First-principles data

Calculations on gaseous SO2Cl (name: chlorodioxosulfur) with ωB97X-D3(BJ) yield a zero-point energy of 0.258 eV. Calculations on ZnO:In (P6₃mc) with [In] = 5.9×10²⁰ cm⁻³ (1.39% of Zn sites) (periodic dopants in the neutral charge state, lattice vectors of the r2SCAN-relaxed undoped host, spin-orbit effects omitted) with TASK on r²SCAN geometries (remark: not checked against measurements) yield a band velocity relative to the undoped band's (corrected for the array's band folding, at the Fermi surface) of 0.99, a spectral weight kept by the unfolded band (at the Fermi surface) of 93 %, a share of the band on In (at the Fermi surface) of 5.8 % and a share of the band on the replaced atom before doping (at the Fermi surface) of 0.7 %. With transition-state theory on HSE06-D3(BJ)//r²SCAN+rVV10, we obtain for the reaction OH* + AcOH → OAc* + H2O (AcOH = acetic acid) on amorphous HfO2 with 6.7 OH per nm² (1.19 nm² cell, gas at 10 Pa) (remark: not checked against measurements; one patch of a glass that a learned potential made; with estimated vibrations) a Arrhenius activation energy of desorption of the gaseous product (250 °C) of 0.42 eV and a log10 of the rate constant of desorption of the gaseous product in s⁻¹ (250 °C) of 11.9. Calculations on a near-interface V_O at the 4H-SiC(0001)/Al₂O₃ interface (interface 1, 4H-SiC (0001) (Si face)/amorphous Al₂O₃, d = 5.9 Å into the Al₂O₃, site bonded to 3 Al atoms) with TASK (remark: one site in one model; includes a wider rearrangement of the stack; not converged with the cell's size; a lower structure may be missing; the same calculation in HSE06 missed its lab check) yield a transition level above valence band of 4H-SiC (+2/0) of 1.87 eV. With LAK + Landauer transport, we obtain for the asymmetric 38.8° grain boundary (-8 -11 10)/(16 -5 -2) (Σ95) in L12 Al3Sc (remark: the same calculation in r2SCAN missed its lab check on pure metals' clean boundaries) a specific resistance of 1.95 fΩ m², a mean electron reflection probability (incident from the (-8 -11 10) grain) of 51.1 %, a mean electron reflection probability (incident from the (16 -5 -2) grain) of 53.4 % and a Landauer conductance per area of 0.2687 ×10¹⁵ S/m². With transition-state theory on rev-vdW-DF2//r²SCAN+rVV10, we obtain for Mo(CO)6 adsorbed on a full inhibitor layer of 1,2,4-triazole (bound by triazole → C2H3N3*; 2.7 per nm²), less one molecule per cell, on W (110), bare (simulation cell cross-section 1.48 nm²) (remark: not checked against measurements; with estimated vibrations) a Arrhenius activation energy of molecular desorption (250 °C) of 4.55 eV, a log10 of the rate constant of molecular desorption in s⁻¹ (150 °C) of -34.8, a log10 of the rate constant of molecular desorption in s⁻¹ (250 °C) of -24.4 and a log10 of the rate constant of molecular desorption in s⁻¹ (350 °C) of -17.3. With HSE06, we obtain for interstitial N in zinc-blende AlP (space group F-43m) (remark: a lower state may be missing; this method missed its lab check on levels) a zero phonon line (hole capture at charge -1) of 1.61 eV, a relaxation energy (hole capture at charge -1) of 0.60 eV, a mean phonon energy (hole capture at charge -1) of 54 meV, a lower bound on the Huang Rhys factor (hole capture at charge -1) of 11.1, a classical barrier to nonradiative capture (hole capture at charge -1) of 0.42 eV and an emission peak if radiative (hole capture at charge -1) of 1.01 eV. With ωB97M-V/SMD//B3LYP-D4, we obtain for the second transition state in the aqueous cleavage of the Sn-O bond of Sn(OH)3-OIn(OH)2(H2O) (a cluster model of an oxide of In, Ga, Zn or Sn, such as IGZO or ITO) by HF2⁻ (3 further explicit waters, etchant at 1 mol/L, a path on which the metal first binds the new group; at this point: Sn-F forms) a Sn-O Wiberg bond order (bond to the leaving group) of 0.41, an intrinsic atomic orbital charge on the central Sn of 2.00 e, an intrinsic atomic orbital charge on the leaving O of -0.88 e and a Sn-F Wiberg bond order (forming bond) of 0.06. Calculations on N₂O/Ta(110), clean surface (coverage 0.81 per nm², reacted: split into N2 (on Ta) and O (on Ta), 1 N-O bond opened) with vdW-DF2 (remark: the same calculation in r2SCAN+rVV10 missed its lab check; other products may be lower) yield a reactive adsorption energy from the gas (negative if exothermic) of -7.06 eV. With LAK on r²SCAN geometries, we obtain for the 24 Ga atoms in a-InGaZnO₄ (non-defective cell, melt-quench realization 7) (remark: such values missed their lab check; a learned potential made the glass) a mean size of the quadrupole coupling C_Q of ⁷¹Ga (over all) of 14.4 MHz, a mean size of the quadrupole coupling C_Q of ⁷¹Ga (over the 15 bonded to 4 O) of 13.6 MHz and a mean size of the quadrupole coupling C_Q of ⁷¹Ga (over the 8 bonded to 5 O) of 16.1 MHz. With r²SCAN+rVV10, we obtain for a free-standing (100) film of 6 cation layers cut from non-polar orthorhombic (Pbcn) Hf0.5Zr0.5O2 (indexed on a 4.9 × 5.7 × 5.2 Å cell, Hf and Zr in alternate planes, with 1 H2O taken up on each face per 30 Å² cell) (remark: the same calculation in HSE06 missed its lab check; sensitive to the arrangement of H; the k-mesh can miss a band edge) an ionisation energy (from the bulk band edge, mean of both faces) of 7.17 eV. Calculations on the reaction F* + MoOCl4 → MoOFCl4* (bound by one of its O in the place of that F) on a-Al₂O₃ with 7.2 F/nm² (simulation cell cross-section 1.11 nm²) with optB88-vdW//r²SCAN+rVV10 (remark: r2SCAN+rVV10 missed its lab check on barriers; one patch of a glass that a learned potential made; the slab has a lower form) yield a transition-state energy (relative to the separated reactants) of -0.25 eV. With LAK with a full core hole on r²SCAN geometries, we obtain for an O atom (neighbours In at 2.11 Å (which has 5 O), In at 2.13 Å (6 O), In at 2.16 Å (6 O), In at 2.44 Å (5 O)) in a-In₂O₃ (quenched structure 4, no defects, broadening of 1 eV, energy axis shifted so the ZnO peak matches experiment) (remark: not checked against measurements; a learned potential made the glass) a peak cross-section of the O K-edge absorption (1st of 2 peaks) of 1.32 Mb and a peak cross-section of the O K-edge absorption (2nd of 2 peaks) of 0.66 Mb. With r²SCAN, we obtain for Hf on the Ga site (Hf_Ga) in zinc-blende gallium(III) arsenide (space group #216) (total spin moment of 0 μB in the +1 charge state and 1 μB in the 0 charge state) (remark: one charge would lose its carrier to a band; this method missed its lab check) a transition level above valence band (+1/0) of 1.08 eV and a transition level below conduction band (+1/0) of -0.13 eV. Calculations on O_i in a-In-Zn-O (In:Zn = 1:3) (at a site where it rests at charge 0 as a peroxide ion, with O bonded to Zn at 1.98 Å, In at 2.13 Å, and O bonded to Zn at 1.95 Å, Zn at 2.16 Å, Zn at 2.19 Å, Fermi level at the conduction band minimum, against ½O2) with DD-PBE0 (remark: a learned potential made the glass; not checked against measurements, and a related check on crystals missed; a single hole may be bound too weakly; one site in one model) yield a formation energy (charge -1) of -0.01 eV. With ωB97M-V//r²SCAN+rVV10, we obtain for the reaction Zr* + F* + SiH4(g) → ZrH* + SiH3F(g) at a top Zr atom (originally bonded to already come out onto the surface, 6.4 Å from its site, and has 6 F) on fluorinated monoclinic ZrO₂(1̄11) surface at a F coverage of 18.0 nm⁻² (restructured surface, 1.33 nm² supercell) (remark: not checked against measurements; includes a rearrangement of the surface; the surface has many rebuilt forms, and lower ones may exist; the surface is metastable, as it has a lower form) a reaction energy of the ligand's uptake of 0.93 eV. Calculations on the reaction N-H* + SiMe3(NMe2) → N-SiMe3* + HNMe2 (first ligand exchange) on GaN(10-10), with one NH2 on each top Ga and one H on each top N (0.99 nm² cell) with r²SCAN+rVV10 yield a Bader charge of the reacting H atom at the transition state of 0.48 e and a Bader charge of the reacting Si atom at the transition state of 2.95 e. With HSE06, we obtain for a Si interstitial (Siᵢ) in hexagonal boron nitride (chemical potentials referenced to the elemental phases) (remark: a lower state may be missing; not checked against measurements) a formation energy with Fermi level at valence band top (charge -2) of 15.55 eV and a formation energy with Fermi level at valence band top (charge -3) of 21.00 eV. Calculations on Ru on the Al site (Ru_Al) in wurtzite aluminium nitride (total spin moment of 1 μB in the +2 charge state and 0 μB in the +1 charge state) with HISS (remark: from an extrapolated curve; such barriers missed their lab check, and real ones can be far lower) yield a classical capture barrier from the configuration-coordinate curves (hole capture at charge +1) of 0.07 eV. With transition-state theory on optB88-vdW//r²SCAN+rVV10, we obtain for tricarbonyl(2,3-dimethylbutadiene)ruthenium adsorbed on a full inhibitor layer of acetic acid (bound by AcOH → C2H3O2* + ½ H2; 7.6 per nm²) on Ru (0001), bare (A = 1.57 nm², P = 10 Pa) (remark: not checked against measurements; with estimated vibrations) a log10 of the equilibrium fractional coverage by the intact molecule, ignoring reactions (250 °C) of -9.9. Calculations on an isolated pair of neutral As and Ag atoms (lowest electronic state found, spin-unrestricted) with scalar-relativistic Hartree-Fock (remark: the basis may hold a barely bound electron too tightly; unlike r2SCAN's) yield a net number of unpaired spins (0.35 Å apart) of 2. With LDA, we obtain for a rutile TiO₂ supercell (16 formula units) containing 1 oxygen vacancy and 2 Al substituting for Ti (lowest-energy configuration found, (101) film under -2% biaxial strain, space group P1, ideal rutile axes, single domain, 0 K, constant strain) (remark: the same calculation in r2SCAN+rVV10 missed its lab check; the rutile cell can't hold a distortion that may lower it; functionals disagree over twofold along one direction; for one orientation of the dopants; the cell is polar, so this may be a frozen ferroelectric's response; undoped rutile TiO2 comes out much too soft) a lowest principal static permittivity of 55.9, a middle principal static permittivity of 72.6 and a highest principal static permittivity of 232. With LAK, we obtain for MAX-phase Ti₂GeC (r2SCAN-relaxed structure) a ballistic conductance per area (across the (0001) plane) of 0.486 ×10¹⁵ S/m², a ballistic conductance per area (across the (10-10) plane) of 0.612 ×10¹⁵ S/m², a ballistic conductance per area (across the (11-20) plane) of 0.616 ×10¹⁵ S/m² and a ballistic conductance per area (across the (10-11) plane) of 0.622 ×10¹⁵ S/m². With ωB97M-V//ωB97X-D3(BJ), we obtain for the gas-phase dissociative ionization e⁻ + YH(OEt)2 → YH(OEt)⁺ + OEt + 2 e⁻ (remark: not checked against measurements; a structure keeps a stray imaginary mode) a thermochemical threshold energy at 0 K of 10.54 eV. Calculations on Al(C₂H₅)Cl adsorbed on the (100) facet of RuAl with Al as the terminating layer with rev-vdW-DF2 (remark: this method missed its lab check) yield a formation energy (against Al(s), CH4(g), HCl(g) and H2(g)) of -0.59 eV. Calculations on Al₀.₆₇Sc₀.₃₃N (wurtzite), Gd content 4.17% of cation sites (fully relaxed, one Al₃₀Sc₁₆Gd₂N₄₈ SQS, lowest unconstrained polarization switching pathway found for 48 f.u.) with HSE06 on r²SCAN+rVV10 geometries (remark: 4f levels left out) yield a calculated band gap (at the transition state) of 3.69 eV. Calculations on the gas-phase dissociative ionization e⁻ + GaH3(py) → GaH2(py)⁺ + H + 2 e⁻ (py: pyridine) with r²SCAN-D4//ωB97X-D3(BJ) (remark: not checked against measurements) yield a thermochemical threshold energy at 0 K of 8.59 eV. With r²SCAN+rVV10, we obtain for one HCl molecule in OH-containing amorphous SiO₂ (OH/Si molar ratio 1/6, cell composition Si₃₆O₇₅H₆) (guest in the most stable position of one cell, its centre 2.49 Å from the nearest atom of the empty glass, nearest guest–host pair H–O at 1.69 Å) (remark: not checked against measurements; the glass is a bond-switching model) a solution energy (from the free gas, negative if bound) of -0.52 eV and a zero-point correction to the solution energy of 0.06 eV. Calculations on the [11̄1] step on the (110) surface of MoSi₂ (moly disilicide) (C11b structure, unreconstructed, one layer high, from the vicinal (3 2 -1) surface with terraces 9.8 Å wide, second lowest-energy edge termination in PBEsol at midway chemical potentials, whose least coordinated atom is Si with 5 neighbours, with 1 more Si atom per period than the crystal and its terraces would have) with r²SCAN+rVV10 on rescaled PBEsol geometries (remark: this method missed its lab check) yield a step formation energy per period (chemical potentials midway between the pure elements' limits) of 883 meV, a step formation energy per length (chemical potentials midway between the pure elements' limits) of 195.6 meV/Å, a step formation energy per period (Mo-rich, at pure Mo's chemical potential) of 1251 meV and a step formation energy per period (Si-rich, at pure Si's chemical potential) of 516 meV. With TASK on r²SCAN geometries, we obtain for Mg-substituted GaAs (F-43m, 3.7% Mg occupancy on the Ga site, 8.1×10²⁰ cm⁻³) (periodic dopants in the neutral charge state, lattice vectors of the r2SCAN-relaxed undoped host, spin-orbit effects omitted) (remark: the same calculation in HSE06 missed its lab check) a calculated change in the band gap (undoped host with as many holes in jellium) of 0.009 eV, a rise of the absorption edge (undoped host with as many holes in jellium) of 0.473 eV, an optical effective mass (undoped host with as many holes in jellium) of 0.406 m_e and a unscreened plasma energy (undoped host with as many holes in jellium) of 1.66 eV. With r²SCAN, we obtain for interstitial C next to interstitial O in 4H-SiC (space group P63mc) (4H polytype, charge 0, on the C site with 4 Si at 1.88 to 1.90 Å, atom: C with 2 C at 1.52 to 1.53 Å and 2 Si at 1.72 to 2.01 Å, part of the defect) a Bader charge of C (ground state) of -1.23 e. Calculations on the breakup of the free negative ion RhH⁻ into atomic rhodium and H⁻ with ωB97M-V//ωB97X-D3(BJ) (remark: not checked against measurements; a ground state's spin is unsure; an atom's spin-orbit lowering may be too small) yield a dissociation energy at 0 K of 3.00 eV.